Crystal	Space group	Case	Method	Surface energy [J/m2]
RuPb14KO16 (001) surface	P4mm, #99	-	r²SCAN+rVV10	0.18
Sc4C2SbHF (0001) surface	R3m, #160	-	r2SCAN meta-GGA	0.28
hP16-tungsten triboride (10-13) surface	P6_3/mmc, #194	-	r2SCAN meta-GGA	3.47
RhPt5Cu2Al2	Amm2	(100) surface	r2SCAN meta-GGA	2.04